With r2SCAN+rVV10, we obtain for one Zn atom on free-standing monolayer h-BN with a four-atom hole (one N and its three neighbours) whose 6 rim atoms each carry one H (at the transition state for passing through) an atom–sheet distance, measured from the sheet's mid-plane of 0.00 Å, an atoms-in-molecules (AIM) charge on Zn of 0.10 e, a local magnetic moment on the Zn atom from Hirshfeld partitioning of 0.00 μB, a M_tot of 0 μB, a minimum Zn–H separation of 2.15 Å and a minimum Zn–N separation of 2.52 Å.
With r2SCAN+rVV10, we obtain for Nb (single atom) / free-standing pristine 1L 1H-MoSe2 (as adsorbed) (remark: this method missed its lab check) an atom–sheet distance, measured from the sheet's mid-plane of 3.07 Å.
Calculations on Ir (single atom) / free-standing pristine 1L 1H-NbS2 (at the top of the penetration barrier) with rev-vdW-DF2 yield an atom–sheet distance, measured from the sheet's mid-plane of 0.07 Å, an atoms-in-molecules (AIM) charge on Ir of -0.06 e, a local magnetic moment on the Ir atom from Hirshfeld partitioning of 0.00 μB, a M_tot of 0 μB, a minimum Ir–S separation of 2.29 Å and a minimum Ir–Nb separation of 2.32 Å.
Calculations on one W atom on suspended single-layer 1H-MoS2 with two adjacent S2 double vacancies, each an empty column (in the ground-state configuration) with r2SCAN+rVV10 yield an atom–sheet distance, measured from the sheet's mid-plane of 0.05 Å, an atoms-in-molecules (AIM) charge on W of 0.75 e, a local magnetic moment on the W atom from Hirshfeld partitioning of 0.00 μB, a M_tot of 0 μB, a minimum W–S separation of 2.36 Å and a minimum W–Mo separation of 2.48 Å.
With r2SCAN+rVV10, we obtain for atomic neon (one atom) on free-standing perfect graphene (at the vdW adsorption minimum) a distance along the surface normal from the sheet mid-plane of 2.96 Å, a partial charge on Ne (Bader) of -0.01 e, a d_min(guest Ne–sheet C) of 3.23 Å, a maximum atomic displacement Δr_max within the membrane of 0.01 Å and a net spin magnetisation of 0.00 μB.
With r2SCAN+rVV10, we obtain for single vanadium adatom on a suspended pristine graphene membrane (as adsorbed) (remark: this method missed its lab check) an atom–sheet distance, measured from the sheet's mid-plane of 1.93 Å.
With r2SCAN+rVV10, we obtain for one Cs atom on free-standing graphene with a four-atom vacancy (one C plus its three nearest neighbours removed) whose 6 rim atoms each carry one H (at the top of the penetration barrier) an atom–sheet distance, measured from the sheet's mid-plane of 0.48 Å, an atoms-in-molecules (AIM) charge on Cs of 0.81 e, a local magnetic moment on the Cs atom from Hirshfeld partitioning of 0.03 μB, a M_tot of 1 μB, a minimum Cs–H separation of 2.45 Å and a minimum Cs–C separation of 2.83 Å.
With r2SCAN+rVV10, we obtain for lone platinum adatom on suspended monolayer graphene with a subnanometre pore of one missing C6 ring, its 6 rim atoms replaced by nitrogen (as adsorbed) (remark: this method missed its lab check) an atom–sheet distance, measured from the sheet's mid-plane of 0.00 Å.
Calculations on lone iridium adatom on suspended monolayer 1H-MoSe2 with a molybdenum monovacancy (at the top of the penetration barrier) with r2SCAN+rVV10 yield an atom–sheet distance, measured from the sheet's mid-plane of 2.08 Å, an atoms-in-molecules (AIM) charge on Ir of 0.04 e, a local magnetic moment on the Ir atom from Hirshfeld partitioning of 0.36 μB, a M_tot of 3 μB, a minimum Ir–Se separation of 2.28 Å and an energy required to deform the sheet of 0.79 eV.
Calculations on one K atom on free-standing pristine hexagonal bilayer SiO2 (at the transition state for passing through) with r2SCAN+rVV10 yield an atom–sheet distance, measured from the sheet's mid-plane of 1.61 Å, an atoms-in-molecules (AIM) charge on K of 0.82 e, a local magnetic moment on the K atom from Hirshfeld partitioning of 0.06 μB, a M_tot of 1 μB, a minimum K–O separation of 2.66 Å and a minimum K–Si separation of 3.09 Å.
With rev-vdW-DF2, we obtain for lone strontium adatom on suspended monolayer 1H-TaS2 with a tantalum monovacancy (at the top of the penetration barrier) (remark: the highest hop lies on one face, not in the crossing) an atom–sheet distance, measured from the sheet's mid-plane of 2.78 Å, an atoms-in-molecules (AIM) charge on Sr of 1.53 e, a local magnetic moment on the Sr atom from Hirshfeld partitioning of 0.02 μB, a M_tot of 0.51 μB, a minimum Sr–S separation of 2.77 Å and a minimum Sr–Ta separation of 3.70 Å.
With rev-vdW-DF2, we obtain for one Ca atom on free-standing monolayer 1H-TaS2 with one Ta vacancy (at its deepest site) an atom–sheet distance, measured from the sheet's mid-plane of 0.02 Å, an atoms-in-molecules (AIM) charge on Ca of 1.34 e, a local magnetic moment on the Ca atom from Hirshfeld partitioning of 0.00 μB, a M_tot of 0 μB, a minimum Ca–S separation of 2.69 Å and a minimum Ca–Ta separation of 3.35 Å.
With r2SCAN+rVV10, we obtain for one In atom on suspended single-layer 1H-WSe2 with two adjacent Se2 double vacancies, each an empty column (at the top of the penetration barrier) (remark: the highest hop lies on one face, not in the crossing) an atom–sheet distance, measured from the sheet's mid-plane of 3.86 Å, an atoms-in-molecules (AIM) charge on In of 0.70 e, a local magnetic moment on the In atom from Hirshfeld partitioning of 0.01 μB, a M_tot of 1 μB, a minimum In–Se separation of 2.86 Å and an energy required to deform the sheet of 0.27 eV.
Calculations on an Y adatom on substrate-free graphene with a 5/7-ring tilt grain boundary of misorientation 21.8° (at the top of the penetration barrier) with r2SCAN+rVV10 yield an atom–sheet distance, measured from the sheet's mid-plane of 0.24 Å, an atoms-in-molecules (AIM) charge on Y of 1.93 e, a local magnetic moment on the Y atom from Hirshfeld partitioning of 0.02 μB, a M_tot of 1 μB, a minimum Y–C separation of 2.16 Å and an energy required to deform the sheet of 12.47 eV.
With r2SCAN+rVV10, we obtain for lone copper adatom on suspended monolayer graphene with a subnanometre pore of one missing C6 ring, its 6 rim atoms replaced by oxygen (as adsorbed) (remark: this method missed its lab check) an atom–sheet distance, measured from the sheet's mid-plane of 2.06 Å.
Calculations on one Au atom on free-standing pristine monolayer GaS (where it lands) with r2SCAN+rVV10 (remark: this method missed its lab check) yield an atom–sheet distance, measured from the sheet's mid-plane of 4.49 Å.
With r2SCAN+rVV10, we obtain for single Co adatom on freestanding single-layer h-BN with an B-centred tetravacancy (central B and its three neighbours removed) (as adsorbed) (remark: this method missed its lab check) an atom–sheet distance, measured from the sheet's mid-plane of 0.00 Å.
With r2SCAN+rVV10, we obtain for Sc (single atom) / free-standing pristine 1L GaS (at the top of the penetration barrier) (remark: the highest hop lies on one face, not in the crossing) an atom–sheet distance, measured from the sheet's mid-plane of 4.03 Å, an atoms-in-molecules (AIM) charge on Sc of 1.01 e, a local magnetic moment on the Sc atom from Hirshfeld partitioning of 1.54 μB, a M_tot of 3 μB, a minimum Sc–S separation of 2.52 Å and a minimum Sc–Ga separation of 2.97 Å.
With r2SCAN+rVV10, we obtain for one Cs atom on free-standing monolayer 1H-MoS2 with one Mo vacancy (where it lands) (remark: this method missed its lab check) an atom–sheet distance, measured from the sheet's mid-plane of 4.30 Å.
With r2SCAN+rVV10, we obtain for one Al atom adsorbed on 2% biaxially tensile-strained free-standing pristine graphene (as adsorbed) (remark: this method missed its lab check) an atom–sheet distance, measured from the sheet's mid-plane of 2.09 Å.
With r2SCAN+rVV10, we obtain for one Pt atom on free-standing monolayer 1T-ZrS2 with two S vacancies, one in each face and as close as they can be (where it lands) (remark: this method missed its lab check) an atom–sheet distance, measured from the sheet's mid-plane of 1.50 Å.
Calculations on Mg (single atom) / free-standing pristine 1L GaS (as adsorbed) with r2SCAN+rVV10 (remark: this method missed its lab check) yield an atom–sheet distance, measured from the sheet's mid-plane of 5.59 Å.
Calculations on Zn on free-standing graphene with an N_4 divacancy (N substituting rim carbons) (as adsorbed) with r2SCAN+rVV10 (remark: this method missed its lab check) yield an atom–sheet distance, measured from the sheet's mid-plane of 0.01 Å.
Calculations on one Cr atom on free-standing pristine monolayer 1T-HfSe2 (at the transition state for passing through) with r2SCAN+rVV10 yield an atom–sheet distance, measured from the sheet's mid-plane of 0.20 Å, an atoms-in-molecules (AIM) charge on Cr of 0.73 e, a minimum Cr–Se separation of 2.42 Å, a minimum Cr–Hf separation of 2.59 Å and an energy required to deform the sheet of 2.84 eV.
Calculations on a single Li adatom on freestanding monolayer graphene with a divacancy edged by 4 alternating N and O dopants (as adsorbed) with r2SCAN+rVV10 (remark: this method missed its lab check) yield an atom–sheet distance, measured from the sheet's mid-plane of 0.01 Å.
Calculations on one He atom on free-standing graphene with a ten-atom hole (two fused rings) whose 8 rim atoms each carry one H (permeation TS) with r2SCAN+rVV10 yield a distance along the surface normal from the sheet mid-plane of 0.00 Å, a lateral separation from the defect centre of 0.00 Å, a partial charge on He (Bader) of -0.01 e, a d_min(guest He–sheet H) of 2.16 Å, a pore dilation (average lateral displacement of the closest sheet atoms away from the guest species) of 0.01 Å and a maximum atomic displacement Δr_max within the membrane of 0.03 Å.
With r2SCAN+rVV10, we obtain for a single Cs atom on unsupported monolayer hexagonal BN with a six-atom ring hole passivated by 6 H, one per rim atom (at the top of the penetration barrier) an atom–sheet distance, measured from the sheet's mid-plane of 0.12 Å, an atoms-in-molecules (AIM) charge on Cs of 0.75 e, a local magnetic moment on the Cs atom from Hirshfeld partitioning of 0.17 μB, a M_tot of 1 μB, a minimum Cs–H separation of 2.50 Å and a minimum Cs–B separation of 2.94 Å.
With r2SCAN+rVV10, we obtain for one Ir atom on free-standing graphene with a four-atom vacancy (one C plus its three nearest neighbours removed) whose 6 rim atoms each carry one H (at the top of the penetration barrier) an atom–sheet distance, measured from the sheet's mid-plane of 0.18 Å, an atoms-in-molecules (AIM) charge on Ir of 0.29 e, a minimum Ir–H separation of 1.63 Å, a minimum Ir–C separation of 1.99 Å and an energy required to deform the sheet of 4.53 eV.
Calculations on one Rh atom on free-standing monolayer 1H-MoS2 with two S vacancies, one in each face and as close as they can be, at 4% biaxial tension (at the transition state for passing through) with r2SCAN+rVV10 yield an atom–sheet distance, measured from the sheet's mid-plane of 0.00 Å, an atoms-in-molecules (AIM) charge on Rh of -0.62 e, a local magnetic moment on the Rh atom from Hirshfeld partitioning of 0.07 μB, a M_tot of 1 μB, a minimum Rh–Mo separation of 2.33 Å and an energy required to deform the sheet of 1.79 eV.
With r2SCAN+rVV10, we obtain for one Zr atom on free-standing monolayer 1H-MoS2 with two neighbouring empty S columns (where it lands) (remark: this method missed its lab check) an atom–sheet distance, measured from the sheet's mid-plane of 1.91 Å.
With r2SCAN+rVV10, we obtain for lone chromium adatom on suspended monolayer 1H-MoTe2 with a molybdenum monovacancy (as adsorbed) (remark: this method missed its lab check) an atom–sheet distance, measured from the sheet's mid-plane of 2.73 Å.
With rev-vdW-DF2, we obtain for lone iridium adatom on suspended monolayer 1H-TaS2 with a tantalum monovacancy (as adsorbed) (remark: the same calculation in r2SCAN+rVV10 missed its lab check) an atom–sheet distance, measured from the sheet's mid-plane of 1.41 Å.